Simulation summary

[transition-state theory on rev-vdW-DF2//r2SCAN+rVV10] clean Ru(0001), reaction [C4H9S]* + HfCp(NMe2)3 → NMe2* + [C4H9S]Hf(C5H5)(NMe2)2 (HfCp(NMe2)3 = (cyclopentadienyl)tris(dimethylamido)hafnium) at a full inhibitor layer of butanethiol (bound by BuSH → C4H9S* + ½ H2; 5.7 per nm²), 10 Pa gas pressure, 1.57 nm² cell (remark: not checked against measurements; a structure isn't fully relaxed; a surface atom is drawn up, over an unknown barrier; an inhibitor lifts off the surface, over an unknown barrier; from a constrained structure, not a true saddle; the final products' energy is unknown; with estimated vibrations): log10 of the net turnover frequency in s⁻¹ at 150 °C, neglecting competing reactions = -77.2, log10 of the net turnover frequency in s⁻¹ at 250 °C, neglecting competing reactions = -63.8, log10 of the net turnover frequency in s⁻¹ at 350 °C, neglecting competing reactions = -54.7
[transition-state theory on HSE06-D3(BJ)//r2SCAN+rVV10] a-HfO₂ slab with 6.7 surface OH per nm², reaction AlMe2(OiPr) → AlMe(OiPr)* + Me* (AlMe2(OiPr) = isopropoxodimethylaluminium), 10 Pa gas pressure, 1.19 nm² cell (remark: r2SCAN+rVV10 missed its lab check on sticking probabilities; includes a rearrangement of the surface; one patch of a glass that a learned potential made; the product can fall back, so it assumes a further step that takes 1 s; with estimated vibrations): log10 of the net turnover frequency in s⁻¹ at 150 °C, neglecting competing reactions = -5.2, log10 of the net turnover frequency in s⁻¹ at 250 °C, neglecting competing reactions = -4.2, log10 of the net turnover frequency in s⁻¹ at 350 °C, neglecting competing reactions = -3.6, log10 of the net turnover frequency in s⁻¹ at 450 °C, neglecting competing reactions = -3.1
[transition-state theory on r2SCAN+rVV10] amorphous TiO2 with 4.1 OH per nm², reaction O-H* + MoO2Cl2 → O-MoO2Cl* + HCl at a full inhibitor layer of 3-hexyne (bound by hexyne + H* → C6H11*; 2.7 per nm²), less one molecule per cell,, 1.46 nm² cell, gas at 10 Pa (remark: not checked against measurements; an unconfirmed saddle; one patch of a glass that a learned potential made; the separated products may be too high; with estimated vibrations): log10 of the net turnover frequency in s⁻¹ at 250 °C, neglecting competing reactions = 4.2, log10 of the net turnover frequency in s⁻¹ at 400 °C, neglecting competing reactions = 4.1, log10 of the net turnover frequency in s⁻¹ at 550 °C, neglecting competing reactions = 4.0
[transition-state theory on rev-vdW-DF2//r2SCAN+rVV10] a-SiO₂ slab with 4.1 surface OH per nm², reaction O-H* + MoO2Cl2 → O-MoO2Cl* + HCl at a full inhibitor layer of butyltrihydroxysilane (bound by Si(nBu)(OH)3 + H* → SiC4H11O2* + H2O; 2.8 per nm²), less one molecule per cell,, 10 Pa gas pressure, 1.45 nm² cell (remark: not checked against measurements; one patch of a glass that a learned potential made; the slab has a lower form; with estimated vibrations): log10 of the net turnover frequency in s⁻¹ at 250 °C, neglecting competing reactions = 2.4, log10 of the net turnover frequency in s⁻¹ at 400 °C, neglecting competing reactions = 1.6, log10 of the net turnover frequency in s⁻¹ at 550 °C, neglecting competing reactions = 1.1